First-principles data

gas-phase reaction Hf(CH3O)3Cp + C6H5OH → Hf(OC6H5)(CH3O)3 + CpH, second reactant: a molecular model of a phenolic hydroxyl; surface modeled: an oxidised carbon mask, or a resist | ωB97X-D3(BJ) | molar reaction entropy Δ_rS at T = 298 K and p = 1 bar 31.4 J/(mol K) | zero-point energy correction to the reaction enthalpy -5.9 kJ/mol
formation of Mo(N(CH₃)₂)Cl₃ and SiH₃Cl from MoCl₄ and SiH₃N(CH₃)₂ by gas-phase ligand exchange | ωB97X-D3(BJ) | molar reaction entropy Δ_rS at T = 298 K and p = 1 bar 2.4 J/(mol K) | zero-point energy correction to the reaction enthalpy -0.8 kJ/mol
the gas-phase reaction SiCl3(CH2CH2CH3) + B(OH)(OSiH3)2 → SiCl2(CH2CH2CH3)(OB(OSiH3)2) + HCl, second reactant: a molecular model of boron's hydroxyl; surface modeled: silica | ωB97X-D3(BJ) | molar reaction entropy Δ_rS at T = 298 K and p = 1 bar -38.4 J/(mol K) | zero-point energy correction to the reaction enthalpy -10.6 kJ/mol
the gas-phase oxidative addition Rh(acac) + CH3OH → RhH(CH3O)(acac), acac: acetylacetonate | ωB97X-D3(BJ) (remark: a ground state's spin is unsure) | molar reaction entropy Δ_rS at T = 298 K and p = 1 bar -190.1 J/(mol K) | zero-point energy correction to the reaction enthalpy -3.4 kJ/mol
the gas-phase insertion RhCl(PF3)2 + SiF2 → Rh(SiClF2)(PF3)2 | ωB97X-D3(BJ) (remark: the bond is only partly broken in the product) | molar reaction entropy Δ_rS at T = 298 K and p = 1 bar -175.6 J/(mol K) | zero-point energy correction to the reaction enthalpy 6.2 kJ/mol
gas-phase reaction Si(CH3)3(N(CH3)2) + Si(OH)(CH3)(OSiH3)2 → Si(CH3)(OSiH3)2(OSi(CH3)3) + HN(CH3)2, second reactant: a molecular model of a silanol beside a methyl; surface modeled: a low-k organosilicate | ωB97X-D3(BJ) | molar reaction entropy Δ_rS at T = 298 K and p = 1 bar -29.8 J/(mol K) | zero-point energy correction to the reaction enthalpy 5.6 kJ/mol
the gas-phase ligand exchange MoO2I2 + AlH3 → MoH(O)2I + AlH2I | ωB97X-D3(BJ) | molar reaction entropy Δ_rS at T = 298 K and p = 1 bar 25.7 J/(mol K) | zero-point energy correction to the reaction enthalpy 4.4 kJ/mol
the gas-phase reaction WCl5 + SiH(NH2)3 → WHCl4 + SiCl(NH2)3, second reactant: a molecular model of a hydride on nitride; surface modeled: silicon nitride | ωB97X-D3(BJ) | molar reaction entropy Δ_rS at T = 298 K and p = 1 bar 20.3 J/(mol K) | zero-point energy correction to the reaction enthalpy 0.8 kJ/mol
gas-phase reaction between TaCl₅ and SiH₃ yielding TaCl₄ and SiH₃Cl by abstraction | ωB97X-D3(BJ) | molar reaction entropy Δ_rS at T = 298 K and p = 1 bar 18.3 J/(mol K) | zero-point energy correction to the reaction enthalpy 8.6 kJ/mol
the gas-phase abstraction SiHCl3 + CH3 → SiCl3 + CH4 | ωB97X-D3(BJ) | molar reaction entropy Δ_rS at T = 298 K and p = 1 bar -3.5 J/(mol K) | zero-point energy correction to the reaction enthalpy 15.5 kJ/mol
gas-phase silylation Ir(MeCp)(chd) + SiH4 → Ir(SiH3)(chd) + MeCpH, MeCpH: 1-methylcyclopentadiene, chd: 1,3-cyclohexadiene | ωB97X-D3(BJ) | molar reaction entropy Δ_rS at T = 298 K and p = 1 bar 57.5 J/(mol K) | zero-point energy correction to the reaction enthalpy 3.2 kJ/mol
the gas-phase silylation Ru(MeCp)2 + SiH4 → Ru(MeCp)(SiH3) + MeCpH, MeCpH: 1-methylcyclopentadiene | ωB97X-D3(BJ) | molar reaction entropy Δ_rS at T = 298 K and p = 1 bar 70.9 J/(mol K) | zero-point energy correction to the reaction enthalpy -1.5 kJ/mol
gas-phase ligand exchange Cu(acac)2 + AlCl3 → Cu(acac)Cl + Al(acac)Cl2, acac: acetylacetonate | ωB97X-D3(BJ) | molar reaction entropy Δ_rS at T = 298 K and p = 1 bar 15.2 J/(mol K) | zero-point energy correction to the reaction enthalpy 1.9 kJ/mol
the gas-phase ligand exchange Rh(cod)Cp + Al(CH3)3 → Rh(CH3)(cod) + Al(CH3)2Cp, cod: 1,5-cyclooctadiene | ωB97X-D3(BJ) | molar reaction entropy Δ_rS at T = 298 K and p = 1 bar 21.2 J/(mol K) | zero-point energy correction to the reaction enthalpy -0.8 kJ/mol
the gas-phase reaction CH3CH2OH + SiH(OSiH3)3 → H2 + Si(OSiH3)3(OCH2CH3), second reactant: a molecular model of a hydride; surface modeled: silica | ωB97X-D3(BJ) | molar reaction entropy Δ_rS at T = 298 K and p = 1 bar -48.7 J/(mol K) | zero-point energy correction to the reaction enthalpy -18.8 kJ/mol
gas-phase silylation Ir(acac)(CO)2 + Si2H6 → Ir(SiH3)(CO)2 + SiH3OC(CH3)(CHC(CH3)(O)), acac: acetylacetonate | ωB97X-D3(BJ) | molar reaction entropy Δ_rS at T = 298 K and p = 1 bar 42.5 J/(mol K) | zero-point energy correction to the reaction enthalpy 1.5 kJ/mol